Calculated properties

NbPtCu (P-6m2), neutral Cu vacancy, 36-atom cell, from the pure elements by DFT-PBEsol (remark: doubtful) → defect formation energy 1.46 eV
(0001) La2Pd6P surface (R-3m, No. 166), 22.6 Å film by DFT-PBEsol → density of states within about 0.2 eV of the Fermi level 0.534 states/eV per atom
LaAg4Zn8 (C2/m), neutral Zn interstitial, 26-atom cell, from the pure elements by PET-MAD-S 1.6 (machine-learned potential) → defect formation energy -0.51 eV
ScAgSnS4 (Imma, No. 74), neutral silver antisite on the tin site, 28-atom cell, from the pure elements by DFT-HSE06 (remark: doubtful: it includes the strain energy of another functional's geometry) → defect formation energy 3.40 eV
Ca3Zn2As4 (C2/m, No. 12) by SevenNet-l3i5 (machine-learned potential) → volume 22.8 Å³/atom
YFBr2 (Immm, No. 71), 2D sheet, 1 layer by HSE06+D3 → cleavage energy 0.12 J/m2
brownmillerite C2A, yttrium-on-calcium substitution, 1 in 8 by DFT-HSE06 (remark: doubtful: the result may have an error that comes from the set-up or the analysis) → largest spin moment on one atom 0.058 μB
BSeS (P-1), As substituting for Se, 1 in 12 by r2SCAN+D3(BJ) → lattice constant a 4.076 Å, lattice constant b 5.702 Å, lattice constant c 6.319 Å, mean distance from the doped site to its nearest neighbour 2.001 Å, change in volume per atom -0.267 %
Mg14InGa (P4/mmm), Al substituting for Ga, 1 in 4 by optB88-vdW (remark: doubtful) → density of states within about 0.4 eV of the Fermi level 0.362 states/eV per atom
(100) Ca2Ag surface (I4/mmm, No. 139), 5.5 Å film by HISS → work function 3.19 eV
Sc6Sb3AsSe2 (C2/m), (010) surface, 17.7 Å film by DFT-PBEsol → theoretical band gap 0.00 eV
Fe4CoNiSn6 (Immm) by DFT-PBEsol → theoretical band gap 0.00 eV
Y2RuAgC (P4/mmm, No. 123), boron-on-carbon substitution, 1 in 6 by DFT-r2SCAN → lattice constant a 5.002 Å, lattice constant c 3.891 Å, mean distance from the doped site to its 2 nearest neighbours 1.988 Å, change in volume per atom 1.015 %
Pt5PdSe12 (C2/m, No. 12), bromine-on-selenium substitution (site 4 of 4), 1 in 24 by vdW-DF → density of states within about 0.4 eV of the Fermi level 0.212 states/eV per atom
Y3Co (Pnma, No. 62) by r2SCAN+rVV10 (remark: doubtful: it includes the strain energy of another functional's geometry) → energy of formation -0.05 eV/atom
SrCeI4 (C2/c) by PBEsol+SOC → density of states within about 0.4 eV of the Fermi level 1.331 states/eV per atom, largest spin moment on one atom 1.081 μB, largest orbital moment on one atom, in size 1.180 μB
Mg3ZnGa2P2N8 (P1, No. 1) by DFT-HSE06 → energy of formation -0.78 eV/atom
ordered Sn0.125Ge0.25Si0.625 (Pm, No. 6) by DFT-r2SCAN → lattice constant a 6.905 Å, lattice constant b 3.982 Å, lattice constant c 6.917 Å
Ti4MoIr5 (P4/mmm), (101) surface, 8.5 Å film by DFT-r2SCAN → mean distance to the nearest neighbour 2.573 Å, distance between the film's outermost nuclei 8.167 Å, shortest distance between two atoms 2.490 Å
Fe5As4 (Imm2, No. 44) by DFT-HSE06 → net moment 1.52 μB/atom
ordered Cs0.4Na0.6Br (C2/m, No. 12) by DFT-PBEsol → mean electron mass 0.34 m_e
(010) CdSnZnO3 surface (P21/m, No. 11), 4.4 Å film by r2SCAN+D3(BJ) → electron affinity 4.04 eV
Ca2LaYAg2Te6 (C2/m) by DFT-HSE06 → theoretical band gap 1.53 eV
Zn2Si2AsP3 (C2, No. 5) by PET-OMAD-S (machine-learned potential) → volume 19.3 Å³/atom
BaSrSe2O6 (R-3), Sb substituting for Se, 1 in 8 by HSEsol → theoretical widest gap near the Fermi level 3.111 eV, theoretical gap between filled and empty levels 1.817 eV, net spin moment of the cell 1 μB, largest spin moment on one atom 0.355 μB
CaLaAgSi3 (Fmmm, No. 69), arsenic-on-silicon substitution (site 1 of 2), 1 in 12 by DFT-PBEsol → substitution energy -0.10 eV
IrGe4 (Ccce, No. 68) by DFT-r2SCAN → density of states within about 0.2 eV of the Fermi level 0.288 states/eV per atom
Cd4HgSeTe4 (P1, No. 1) by DFT-r2SCAN → mean electron mass 0.07 m_e
Ni3ZnAl2 (P4/mmm), (110) surface, 8.1 Å film by DFT-r2SCAN → mean distance to the nearest neighbour 2.411 Å, distance between the film's outermost nuclei 6.218 Å, shortest distance between two atoms 2.345 Å
layered perovskite Sr2VO4, bismuth-on-strontium substitution, 1 in 10 by DFT-r2SCAN → density of states within about 0.4 eV of the Fermi level 0.224 states/eV per atom, spin polarisation near the Fermi level 96.55 %, net spin moment of the cell 6 μB, largest spin moment on one atom 1.068 μB
ScZrIrAg (F-43m, No. 216) by DFT-HSE06 → theoretical band gap 0.00 eV
Sr3RhN3 (P63/m, No. 176), neutral native strontium interstitial, 28-atom cell by DFT (LDA) → density of states within about 0.4 eV of the Fermi level 0.630 states/eV per atom